First-principles data

[r2SCAN+rVV10 on rev-vdW-DF2 geometries] unpassivated (010) face of β-Ga2O3, ordered monolayer of the phosphonic acid C4H11O3P (R-PO(OH)2 → RPO3H* + H*, R = butyl, H* on a surface anion), grafting density 2.91 molecules/nm², 2 per simulation cell (remark: this kind of calculation missed its lab check; such changes were mostly too negative; protons moved, so the layer isn't quite the equation's product; includes a rearrangement of the surface): ΔΦ (vacuum level shift, no band bending) = -0.89 eV
[r2SCAN+rVV10 on rev-vdW-DF2 geometries] bare tetragonal SrTiO3(001), TiO2-ended, ordered monolayer of the carboxylic acid C11H5F17O2 (R-COOH → RCOO* + H*, R = 1H,1H,2H,2H-perfluorodecyl, H* on a surface anion), grafting density 3.3 molecules/nm², 1 per simulation cell (remark: this kind of calculation missed its lab check; such changes were mostly too negative): ΔΦ (vacuum level shift, no band bending) = 0.94 eV